Crystal  Space group  System  Method  Remark  Result
CrB-type CaSi  -  -3% axial strain along [100] at fixed cross-section  PBEsol+D3  -  density of electronic states g(E) within roughly 0.2 eV on either side of the Fermi level 0.481 states/eV per atom; average Fermi velocity 3.872 10⁵ m/s; strain energy Es 7.034 meV per atom; stress along the uniaxial loading direction (positive for tension) -3.246 GPa
L12 Pt₃Ti  -  -  sX-LDA  doubtful  density of electronic states g(E) within roughly 0.2 eV on either side of the Fermi level 0.168 states/eV per atom
Cu₂STe  R3m  -  r2SCAN  -  density of electronic states g(E) within roughly 0.2 eV on either side of the Fermi level 0.798 states/eV per atom; average Fermi velocity 4.623 10⁵ m/s
WMo2C3  Cm  -  HSE06  -  density of electronic states g(E) within roughly 0.2 eV on either side of the Fermi level 0.142 states/eV per atom
RhSn₂  Fm-3m  (001) plane strained biaxially by +2%  rev-vdW-DF2  -  density of electronic states g(E) within roughly 0.2 eV on either side of the Fermi level 0.455 states/eV per atom; average Fermi velocity 7.294 10⁵ m/s; strain energy Es 7.824 meV per atom; average in-plane normal stress (+ tensile, − compressive) 2.674 GPa
Ta5NbC4  P4/m  at 3 GPa  r2SCAN+SOC  -  density of electronic states g(E) within roughly 0.2 eV on either side of the Fermi level 0.383 states/eV per atom
Rh7Ga  Fm-3m  -  r2SCAN+rVV10  doubtful  density of electronic states g(E) within roughly 0.2 eV on either side of the Fermi level 1.028 states/eV per atom
Pd₂In₃  P-3m1  ε_[0001] = +1.2%, uniaxial  BLYP  -  density of electronic states g(E) within roughly 0.2 eV on either side of the Fermi level 0.302 states/eV per atom; stress along the uniaxial loading direction (positive for tension) 0.815 GPa